DFT results

DFT (r2SCAN) run on Si at the (11-21)[1-100] symmetric tilt grain boundary in hcp Ru, most stable site, one solute atom per 0.84 nm² finished: minimum Si-Ru distance from the solute = 2.46 Å, Q_Bader(Si solute) = 0.47 e, Voronoi volume of the Si solute = 13.4 Å³